Calculated properties

When elemental tin (space group Cmcm, No. 63) is calculated with OFR2 (remark: doubtful: so small a gap may close between the k-points), the theoretical band gap is 0.06 eV. In experiments on Sn (α), the band gap is 0.0 eV (300 K, direct).